Computed values

[r²SCAN+rVV10 on r²SCAN geometries] bare Pt(111), one impact of a neutral 6.8 eV Xe atom, incident at 30° from the normal, on a line that passes 1.73 Å from Pt at the top and 1.21 Å from Pt at the top, slab at 0 K, at the moment of the greatest force on the projectile (remark: not checked against measurements; one trajectory, not a mean): potential energy relative to the slab at rest and the projectile at infinity = 3.54 eV
[LAK on r²SCAN geometries] amorphous multicomponent oxide with In, Ga and Zn cations in a mole ratio of 2:1:1, O atom (bonded to 1 In and 2 Zn; 3.98 Å from the defect) at interstitial H (charge +1; as a hydroxyl; nearest metals In at 2.6 Å, Ga at 2.6 Å, In at 2.7 Å, Ga at 2.8 Å and In at 2.8 Å) (remark: such values missed their lab check; a learned potential made the glass): ¹⁷O quadrupolar coupling constant C_Q = 3.83 MHz
[RPBE//rev-vdW-DF2] Al(CH2CHCH2)I2 adsorbed on the Al/Ir-terminated IrAl(110) surface (remark: the same calculation in rev-vdW-DF2 missed its lab check): adsorption energy (negative values indicate binding) = -1.94 eV, formation energy referenced to solid Al and gas-phase CH4, HI and H2 = -0.12 eV
[PBE0-D3(BJ)//ωB97X-D3(BJ)] gas-phase dissociative electron attachment e⁻ + SnMeF2 → SnF2 + CH3⁻ (remark: not checked against measurements): Eth (thermochemical, 0 K) = 0.88 eV
[HSE06 on r²SCAN geometries] amorphous oxide of In and Ga in the atomic ratio 1:2, O atom (neighbours Ga at 2.03 Å (which has 5 O), Ga at 2.07 Å (4 O), In at 2.13 Å (5 O), In at 2.24 Å (4 O); 2.48 Å from the defect) at an O vacancy holding one H (charge 0; as H on metal; the missing O was bonded to 3 In and 1 Ga; nearest metals Ga at 1.8 Å, In at 2.2 Å, In at 2.4 Å, In at 2.8 Å and Ga at 3.0 Å) (remark: not checked against measurements; a learned potential made the glass; this form is never the stable one in HSE06): Fermi contact coupling A_iso of ¹⁷O = -52.6 MHz, ¹⁷O HFC tensor principal value of least magnitude = -43.0 MHz, intermediate-magnitude ¹⁷O A-tensor principal component = -43.1 MHz, oxygen-17 principal hyperfine parameter A of largest magnitude = -71.6 MHz
[PBEsol ΔSCF on r²SCAN+rVV10 geometries] Si(111) with a full monolayer of H, one bound to each top Si atom, surface Si atom (bonded to 3 Si, and to O of the adsorbate; level with the adsorbate-free surface's top heavy atom) beside reacted hexafluoroacetylacetone (enol) (turned into C5H3F6O2 (with H from the slab, on Si)), adsorbate coverage of 0.87 per nm² (remark: its lab check passed, but had no case like this; other products may be lower): Si 2p3/2 BE (vs. E_vac of the adsorbate-free surface, one-point calibration to experiment) = 104.98 eV, ΔBE(Si 2p3/2) vs. the substrate peak = 0.85 eV
[ωB97M-V/C-PCM//B3LYP-D4] H3O⁺-assisted hydrolysis of SiF3–OSiH3 (a cluster mimicking SiO2) at the Si–O bond in water, 1 M etchant, 3 more waters treated explicitly, associative channel (remark: this method missed its lab check; probably too high, as the hydronium must stay beside the bond): G_rel of the 3rd intermediate (adduct, T = 25 °C, zero at isolated reactants) = 70.3 kJ mol⁻¹, G(TS4) − G(separated reactants) for Si-O cleavage at 25 °C = 75.4 kJ mol⁻¹, relative Gibbs energy of the post-reaction complex (25 °C, separated reactants as zero) = 65.6 kJ mol⁻¹
[r²SCAN+rVV10//rev-vdW-DF2] surface decomposition of AlF3* to AlF2* + F* on the Al termination of Al3Ta(110) (remark: this method puts whole depositions too far uphill): surface reaction energy ΔE, each adsorbate in its own cell = 0.92 eV